Computed values

Task: estimate the r2SCAN meta-GGA result for an O atom (bonded to 2 Ga and 1 Zn; 2.33 Å from the defect) at an O vacancy holding one H (charge +1; as H on metal; the missing O was bonded to 2 Ga and 1 Zn; nearest metals Ga at 1.8 Å, Ga at 2.0 Å, Zn at 2.7 Å, Zn at 2.9 Å and Zn at 3.2 Å) in InGaZnO4 (amorphous, quench rate = 3 K/ps) (remark: such values missed their lab check; a learned potential made the glass; the sign means little, as η is near 1).
Answer: quadrupole coupling C_Q of ¹⁷O 5.45 MHz and field-gradient asymmetry η 0.96